Relaxed structures from a DFT study of Na on Zn's site at the Te core of the 30° Shockley partial in ZnTe (F-43m)

They can include metastable forms and reference structures, such as a clean host or a free molecule. Learned potentials proposed many of the starting structures, and made any amorphous part.

The defect in the dipole's cell (NaTe288Zn287, charge -1), relaxed in r2SCAN:
576
Lattice="23.1802 -21.2111 1.0321 21.8721 21.2111 -1.1864 0 0 17.2967" pbc="T T T"
Te 11.865 10.147 -0.552
Zn 14.381 10.987 -0.456
Zn 29.392 11.077 -0.529
Te 29.394 13.695 -0.494
Te 16.936 6.581 -0.396
Zn 26.928 7.532 -0.41
Te 19.415 10.129 -0.382
Te 26.911 10.164 -0.432
Zn 21.906 11.017 -0.376
Te 14.41 13.665 -0.444
Te 21.919 13.667 -0.355
Zn 16.923 14.533 -0.368
Zn 24.417 14.566 -0.386
Zn 24.525 3.981 -0.258
Te 24.459 6.622 -0.346
Zn 19.415 7.469 -0.35
Te 24.452 17.206 -0.313
Zn 19.498 18.09 -0.269
Te 22.067 3.081 -0.227
Zn 17.079 3.916 -0.219
Zn 22.232 0.44 -0.057
Zn 29.673 0.51 -0.063
Te 14.712 2.902 -0.133
Te 19.774 -0.454 -0.038
Te 27.248 -0.453 -0.045
Te 24.945 -3.977 0.128
Zn 19.898 -3.092 0.116
Zn 14.801 0.297 0.104
Te 17.429 -3.985 0.174
Zn 27.434 -3.107 0.157
Te 15.01 -7.51 0.349
Te 32.579 -3.91 0.282
Zn 32.563 -6.609 0.376
Zn 12.482 -3.07 0.353
Zn 10.023 -6.629 0.589
Te 10.011 -4.032 0.643
Zn 35.118 -3.14 0.648
Te 40.158 -4.016 0.74
Zn 5.085 -3.095 0.811
Te 5.16 -0.452 0.938
Te 42.808 -0.462 0.897
Te 35.357 -0.447 0.94
Zn 2.721 0.454 1.03
Zn 40.353 0.453 0.952
Te 40.542 3.097 1.173
Zn 5.47 3.968 1.29
Zn 35.689 4.107 1.326
Te 35.678 6.714 1.4
Zn 33.168 0.738 1.54
Te 10.711 2.983 1.518
Zn 8.119 7.445 1.457
Te 33.181 3.295 1.596
Zn 30.656 7.594 1.609
Te 30.654 10.208 1.618
Te 13.154 6.555 1.654
Te 28.198 6.655 1.748
Zn 15.65 7.434 1.747
Te 15.646 10.111 1.717
Zn 25.656 11.047 1.738
Zn 28.158 14.589 1.684
Zn 13.237 3.863 1.771
Zn 28.232 4.026 1.826
Te 20.712 6.609 1.825
Zn 23.189 7.502 1.813
Te 23.169 10.146 1.784
Zn 18.144 10.992 1.773
Te 18.169 13.654 1.794
Te 25.662 13.683 1.764
Zn 20.673 14.543 1.812
Te 25.795 3.089 1.915
Zn 20.829 3.961 1.947
Te 20.721 17.195 1.884
Zn 23.23 18.102 1.862
Zn 11.178 0.322 1.969
Te 18.378 3.063 1.958
Te 23.515 -0.453 2.119
Te 30.972 -0.436 2.126
Zn 18.531 0.421 2.131
Zn 25.971 0.451 2.096
Te 16.105 -0.526 2.248
Te 26.113 -18.108 2.287
Zn 21.179 -17.21 2.304
Te 21.18 -3.979 2.285
Te 28.736 -3.971 2.344
Zn 23.659 -3.097 2.273
Te 21.251 -14.567 2.383
Te 28.751 -14.58 2.397
Zn 23.762 -13.683 2.365
Te 23.778 -11.031 2.392
Zn 26.286 -10.161 2.411
Zn 18.787 -10.136 2.428
Te 18.756 -7.504 2.41
Te 26.273 -7.501 2.382
Zn 21.243 -6.62 2.365
Zn 28.778 -6.643 2.435
Zn 16.192 -3.143 2.37
Zn 31.24 -3.116 2.393
Zn 16.31 -13.639 2.47
Te 31.3 -11.077 2.502
Te 16.291 -11.016 2.507
Zn 13.761 -6.642 2.53
Te 13.725 -4.032 2.486
Zn 33.802 -10.183 2.619
Te 33.816 -7.497 2.566
Zn 11.284 -10.139 2.676
Te 11.273 -7.528 2.723
Zn 36.339 -6.674 2.744
Te 36.388 -3.996 2.813
Zn 8.816 -3.092 2.841
Te 6.31 -3.997 2.945
Zn 38.924 -3.131 2.906
Te 8.866 -0.471 3.077
Te 39.083 -0.465 3.098
Zn 6.443 0.478 3.08
Zn 36.658 0.509 3.125
Zn 44.06 0.451 3.075
Te 1.461 -0.455 3.175
Zn 39.347 4.02 3.348
Te 6.777 3.107 3.426
Te 36.842 3.129 3.461
Zn 9.389 3.911 3.597
Zn 34.431 7.587 3.586
Te 9.356 6.585 3.653
Zn 31.889 4.139 3.778
Te 31.928 6.739 3.755
Zn 11.886 7.419 3.796
Te 11.878 10.114 3.759
Zn 29.394 11.08 3.795
Te 29.394 13.699 3.832
Te 16.935 6.588 3.939
Zn 26.932 7.535 3.914
Te 19.409 10.125 3.942
Te 26.913 10.167 3.893
Zn 14.385 10.979 3.87
Zn 21.903 11.017 3.947
Te 14.41 13.656 3.879
Zn 24.418 14.567 3.936
Te 14.529 3.039 4.014
Te 29.497 3.129 3.994
Te 24.463 6.624 3.979
Zn 19.425 7.469 3.977
Te 21.919 13.666 3.968
Zn 16.921 14.526 3.956
Te 24.456 17.208 4.005
Te 22.095 3.076 4.119
Zn 17.012 3.929 4.054
Zn 24.547 3.984 4.077
Zn 19.495 18.086 4.056
Te 12.361 -0.497 4.309
Te 19.807 -0.465 4.306
Te 27.248 -0.452 4.279
Zn 22.26 0.434 4.276
Zn 29.673 0.511 4.261
Zn 19.921 -3.103 4.449
Zn 14.801 0.415 4.356
Te 22.383 -18.111 4.461
Zn 24.903 -17.215 4.455
Te 24.994 -14.563 4.525
Te 22.506 -7.502 4.53
Zn 25.001 -6.629 4.532
Te 17.458 -4.013 4.528
Te 24.944 -3.976 4.45
Zn 27.434 -3.104 4.479
Te 17.519 -14.557 4.619
Zn 20.023 -13.671 4.552
Zn 27.521 -13.699 4.558
Te 20.028 -11.03 4.584
Te 27.537 -11.034 4.581
Zn 22.527 -10.148 4.553
Te 30.057 -7.506 4.613
Zn 17.505 -6.638 4.588
Te 32.578 -3.911 4.606
Zn 12.464 -3.1 4.635
Zn 30.059 -10.191 4.656
Zn 15.043 -10.141 4.686
Te 15.019 -7.522 4.683
Zn 32.56 -6.609 4.703
Te 12.543 -11.01 4.819
Zn 10.025 -6.637 4.905
Te 10.008 -4.029 4.976
Zn 35.117 -3.141 4.972
Te 40.155 -4.022 5.064
Zn 5.092 -3.089 5.122
Te 42.801 -0.466 5.223
Te 5.179 -0.443 5.231
Te 35.358 -0.449 5.265
Zn 2.734 0.459 5.338
Zn 40.348 0.452 5.278
Zn 10.054 0.31 5.402
Te 40.533 3.096 5.496
Zn 5.538 3.963 5.6
Zn 35.69 4.106 5.652
Te 35.679 6.713 5.726
Te 10.586 2.971 5.787
Zn 8.124 7.434 5.829
Zn 33.17 0.738 5.86
Te 33.183 3.295 5.921
Zn 30.658 7.598 5.933
Te 30.656 10.212 5.942
Te 13.124 6.516 5.997
Te 15.637 10.094 6.045
Zn 28.145 14.582 6.009
Zn 13.144 3.806 6.097
Te 20.706 6.604 6.15
Te 28.201 6.657 6.072
Zn 15.626 7.414 6.087
Zn 23.187 7.496 6.138
Te 23.163 10.14 6.107
Zn 18.137 10.982 6.101
Zn 25.65 11.04 6.062
Te 18.166 13.646 6.118
Te 25.653 13.675 6.088
Zn 20.67 14.54 6.136
Te 18.313 3.065 6.239
Te 25.81 3.087 6.245
Zn 20.783 3.956 6.249
Zn 28.244 4.029 6.153
Te 20.722 17.193 6.206
Zn 23.233 18.101 6.181
Zn 18.515 0.422 6.439
Zn 25.981 0.449 6.426
Te 16.069 -0.473 6.519
Te 23.526 -0.457 6.455
Te 30.973 -0.433 6.45
Te 26.156 -18.105 6.595
Zn 21.165 -17.208 6.626
Te 21.191 -3.984 6.62
Zn 23.669 -3.102 6.603
Te 21.246 -14.565 6.706
Te 28.759 -14.583 6.723
Zn 23.756 -13.677 6.686
Te 23.774 -11.027 6.715
Zn 26.28 -10.154 6.733
Te 18.764 -7.514 6.746
Te 26.271 -7.496 6.705
Zn 21.249 -6.625 6.694
Te 28.736 -3.967 6.666
Zn 16.164 -3.106 6.664
Zn 31.239 -3.112 6.715
Zn 16.311 -13.641 6.798
Te 31.303 -11.085 6.835
Te 16.294 -11.019 6.837
Zn 18.791 -10.145 6.758
Zn 13.759 -6.617 6.845
Zn 28.775 -6.638 6.753
Te 13.705 -4.006 6.805
Zn 33.808 -10.204 6.934
Te 33.818 -7.511 6.884
Zn 11.285 -10.13 6.999
Te 11.273 -7.518 7.047
Zn 36.337 -6.679 7.067
Te 36.387 -4 7.136
Zn 8.77 -3.059 7.146
Zn 38.923 -3.133 7.23
Te 6.286 -4.009 7.266
Te 39.082 -0.467 7.424
Zn 6.474 0.394 7.4
Zn 44.065 0.449 7.391
Te 1.469 -0.454 7.485
Te 8.869 -0.507 7.533
Zn 36.658 0.509 7.451
Zn 39.348 4.019 7.676
Te 6.752 3.056 7.764
Te 36.843 3.129 7.787
Zn 34.431 7.591 7.909
Zn 9.363 3.772 7.978
Te 9.36 6.505 8
Zn 31.892 4.14 8.104
Te 31.929 6.741 8.079
Zn 11.867 7.413 8.141
Te 11.872 10.109 8.081
Zn 29.392 11.078 8.118
Zn 26.93 7.533 8.238
Te 26.911 10.164 8.216
Zn 14.38 10.976 8.197
Te 14.408 13.654 8.202
Te 29.392 13.696 8.153
Te 14.496 3.006 8.285
Te 29.501 3.129 8.322
Te 16.927 6.579 8.266
Te 24.46 6.621 8.302
Zn 19.417 7.463 8.303
Te 19.407 10.121 8.268
Zn 21.9 11.013 8.271
Te 21.915 13.663 8.292
Zn 16.92 14.526 8.279
Zn 24.414 14.564 8.26
Te 24.449 17.206 8.33
Te 22.077 3.076 8.418
Zn 16.971 3.915 8.365
Zn 24.534 3.981 8.39
Zn 19.497 18.087 8.378
Te 12.337 -0.54 8.528
Te 19.783 -0.459 8.621
Te 27.254 -0.454 8.608
Zn 22.241 0.435 8.595
Zn 29.678 0.511 8.589
Zn 24.9 -17.214 8.746
Zn 14.739 0.344 8.681
Te 22.382 -18.112 8.771
Te 24.989 -14.561 8.841
Te 17.439 -3.993 8.828
Te 24.949 -3.978 8.781
Zn 19.908 -3.097 8.767
Zn 27.438 -3.107 8.807
Te 17.522 -14.558 8.945
Zn 20.025 -13.673 8.88
Zn 27.511 -13.689 8.873
Te 20.032 -11.033 8.914
Te 27.534 -11.025 8.898
Zn 22.531 -10.15 8.882
Te 22.51 -7.504 8.86
Te 30.055 -7.49 8.932
Zn 17.497 -6.621 8.904
Zn 25.005 -6.631 8.862
Te 32.578 -3.907 8.926
Zn 30.051 -10.168 8.971
Zn 15.041 -10.129 9.009
Te 15.011 -7.508 9.004
Zn 32.561 -6.604 9.016
Zn 12.477 -3.067 9.011
Te 12.543 -11.006 9.142
Zn 10.02 -6.625 9.231
Te 10.003 -4.026 9.283
Zn 35.118 -3.14 9.294
Te 40.157 -4.022 9.386
Zn 5.082 -3.092 9.45
Te 42.809 -0.464 9.544
Te 5.155 -0.447 9.56
Te 35.359 -0.448 9.589
Zn 40.354 0.452 9.6
Zn 2.715 0.454 9.663
Te 40.543 3.096 9.82
Zn 5.456 3.978 9.875
Zn 35.691 4.108 9.977
Te 35.679 6.715 10.05
Zn 8.107 7.469 10.116
Zn 33.17 0.739 10.185
Te 10.682 2.984 10.204
Te 33.184 3.296 10.247
Te 13.145 6.566 10.324
Zn 30.656 7.596 10.257
Te 30.654 10.21 10.265
Zn 28.149 14.581 10.331
Zn 13.206 3.868 10.419
Te 28.198 6.655 10.396
Zn 15.642 7.439 10.42
Te 15.645 10.115 10.371
Te 23.165 10.142 10.431
Zn 18.144 10.993 10.427
Zn 25.651 11.042 10.386
Te 18.169 13.655 10.442
Te 25.655 13.678 10.411
Te 18.323 3.068 10.534
Zn 28.233 4.027 10.476
Te 20.706 6.606 10.473
Zn 23.185 7.498 10.461
Zn 20.673 14.544 10.46
Te 20.722 17.196 10.531
Zn 23.231 18.103 10.507
Te 25.796 3.088 10.564
Zn 20.786 3.956 10.557
Zn 11.186 0.322 10.668
Zn 25.972 0.45 10.747
Te 16.057 -0.488 10.838
Te 23.516 -0.454 10.773
Te 30.976 -0.435 10.778
Zn 18.495 0.429 10.765
Te 26.106 -18.107 10.904
Zn 21.18 -17.211 10.95
Te 21.183 -3.979 10.939
Zn 23.662 -3.098 10.924
Te 21.251 -14.567 11.032
Te 28.745 -14.571 11.031
Zn 23.763 -13.683 11.013
Te 23.78 -11.031 11.043
Te 26.275 -7.501 11.033
Zn 21.245 -6.62 11.017
Te 28.739 -3.97 10.995
Zn 16.175 -3.108 10.991
Zn 31.243 -3.116 11.042
Zn 16.311 -13.639 11.12
Te 31.296 -11.059 11.141
Zn 26.288 -10.161 11.063
Zn 18.789 -10.137 11.08
Te 18.759 -7.504 11.063
Zn 28.78 -6.642 11.085
Te 13.716 -4.017 11.142
Te 16.293 -11.015 11.157
Zn 33.801 -10.174 11.244
Te 33.816 -7.49 11.2
Zn 13.756 -6.628 11.181
Zn 11.283 -10.134 11.323
Te 11.27 -7.522 11.368
Zn 36.34 -6.672 11.389
Te 36.39 -3.994 11.459
Zn 8.794 -3.117 11.485
Te 6.29 -4.007 11.589
Zn 38.926 -3.13 11.553
Te 8.824 -0.501 11.668
Te 39.085 -0.464 11.747
Zn 6.412 0.475 11.717
Zn 44.066 0.45 11.72
Te 1.468 -0.453 11.819
Zn 36.66 0.51 11.774
Te 6.672 3.109 12.03
Zn 39.352 4.02 11.997
Te 36.846 3.13 12.111
Zn 9.234 3.936 12.2
Zn 34.43 7.59 12.234
Te 9.35 6.608 12.289
Zn 31.888 4.139 12.428
Te 31.927 6.74 12.403
Te 11.868 10.168 12.389
Zn 29.392 11.079 12.442
Zn 11.883 7.485 12.463
Te 26.91 10.164 12.54
Zn 14.386 10.996 12.523
Te 14.413 13.672 12.526
Te 29.391 13.698 12.479
Te 14.55 3.059 12.564
Te 29.496 3.128 12.644
Te 16.938 6.595 12.593
Te 24.458 6.622 12.626
Zn 19.418 7.474 12.627
Zn 26.928 7.532 12.562
Te 19.414 10.132 12.592
Zn 21.906 11.019 12.595
Te 21.919 13.668 12.616
Zn 16.925 14.535 12.604
Zn 24.417 14.568 12.585
Te 22.065 3.08 12.742
Zn 16.986 3.922 12.657
Zn 24.523 3.981 12.715
Te 24.452 17.209 12.654
Zn 19.5 18.09 12.704
Te 19.781 -0.453 12.94
Te 27.248 -0.452 12.93
Zn 22.237 0.44 12.916
Zn 29.674 0.511 12.911
Te 12.315 -0.453 13.011
Zn 14.766 0.475 12.958
Te 22.388 -18.112 13.103
Zn 24.91 -17.217 13.089
Te 24.945 -3.976 13.102
Zn 19.907 -3.091 13.091
Zn 27.434 -3.105 13.13
Te 24.996 -14.565 13.171
Zn 20.026 -13.671 13.203
Zn 27.524 -13.704 13.206
Te 20.031 -11.031 13.235
Te 27.542 -11.037 13.229
Zn 22.53 -10.149 13.204
Te 22.508 -7.502 13.182
Zn 17.498 -6.62 13.229
Zn 25.003 -6.629 13.185
Te 17.443 -3.993 13.156
Te 17.522 -14.557 13.267
Zn 30.063 -10.188 13.308
Zn 15.042 -10.137 13.333
Te 15.017 -7.518 13.329
Te 30.06 -7.504 13.262
Zn 32.563 -6.611 13.347
Te 32.58 -3.911 13.254
Zn 12.448 -3.055 13.283
Te 12.542 -11.006 13.467
Zn 10.022 -6.632 13.552
Te 10 -4.027 13.623
Zn 35.119 -3.14 13.619
Te 40.16 -4.014 13.711
Zn 5.088 -3.092 13.773
Te 42.809 -0.462 13.872
Te 5.181 -0.449 13.887
Te 35.358 -0.447 13.912
Zn 40.353 0.454 13.926
Zn 9.865 0.29 14.004
Zn 2.737 0.454 13.989
Te 40.542 3.097 14.145
Te 10.241 2.881 14.334
Zn 5.51 3.956 14.253
Zn 35.691 4.106 14.3
Te 35.679 6.714 14.373
Zn 33.169 0.738 14.514
Zn 8.127 7.431 14.474
Te 33.183 3.295 14.57
Te 13.13 6.656 14.614
Zn 30.655 7.597 14.581
Te 30.654 10.211 14.589
Te 28.197 6.656 14.72
Zn 15.611 7.464 14.724
Te 15.66 10.14 14.693
Zn 18.153 11.01 14.75
Zn 25.648 11.036 14.71
Te 25.648 13.67 14.736
Zn 28.14 14.571 14.658
Zn 28.231 4.027 14.799
Te 20.706 6.605 14.797
Zn 23.183 7.495 14.786
Te 23.163 10.139 14.755
Te 18.177 13.668 14.767
Zn 20.68 14.552 14.785
Zn 23.239 18.106 14.834
Te 18.306 3.076 14.873
Te 25.793 3.089 14.886
Zn 20.77 3.953 14.887
Te 20.728 17.202 14.857
Na 12.963 3.684 14.967
Te 16.042 -0.46 15.144
Te 23.512 -0.452 15.096
Te 30.973 -0.436 15.1
Zn 18.484 0.436 15.078
Zn 25.969 0.451 15.07
Te 26.134 -18.108 15.245
Zn 23.659 -3.096 15.248
Zn 21.177 -17.21 15.275
Zn 23.762 -13.683 15.336
Zn 21.244 -6.618 15.34
Te 21.18 -3.977 15.263
Te 28.737 -3.969 15.317
Zn 16.154 -3.083 15.298
Te 21.25 -14.566 15.355
Te 28.759 -14.589 15.372
Zn 16.312 -13.641 15.445
Te 23.779 -11.031 15.365
Zn 26.287 -10.161 15.384
Zn 18.789 -10.137 15.403
Te 18.758 -7.504 15.388
Te 26.274 -7.501 15.355
Zn 28.779 -6.64 15.405
Te 13.699 -4.003 15.44
Zn 31.242 -3.116 15.365
Te 31.305 -11.084 15.486
Te 16.294 -11.018 15.483
Te 33.818 -7.498 15.534
Zn 13.755 -6.612 15.489
Zn 33.807 -10.19 15.584
Zn 11.282 -10.128 15.647
Te 11.27 -7.516 15.694
Zn 36.339 -6.672 15.716
Te 36.389 -3.994 15.785
Zn 8.754 -3.093 15.805
Te 6.271 -4.024 15.918
Zn 38.925 -3.13 15.878
Zn 44.072 0.45 16.044
Te 1.477 -0.451 16.142
Te 39.084 -0.464 16.071
Zn 6.475 0.375 16.07
Zn 36.658 0.51 16.098
Te 8.857 -0.554 16.208
Zn 39.351 4.019 16.323
Te 6.674 3.042 16.445
Te 36.845 3.13 16.435
Zn 9.266 3.754 16.576
Te 9.37 6.494 16.638
Zn 34.43 7.59 16.556
Te 31.927 6.74 16.726
Zn 11.88 7.457 16.743
Zn 31.887 4.139 16.75
Te 29.495 3.128 16.966
Te 12.378 -0.545 17.167
Te 22.389 -18.112 17.427
Zn 24.911 -17.219 17.413
Te 24.994 -14.566 17.495
Zn 20.026 -13.672 17.527
Zn 27.519 -13.701 17.526
Zn 22.53 -10.149 17.527
Te 22.508 -7.502 17.504
Zn 17.493 -6.613 17.548
Zn 25.003 -6.63 17.507
Te 17.522 -14.558 17.592
Te 20.031 -11.031 17.558
Te 27.539 -11.035 17.551
Zn 30.058 -10.177 17.625
Te 30.057 -7.497 17.585
Zn 15.04 -10.13 17.654
Te 12.542 -11.006 17.789
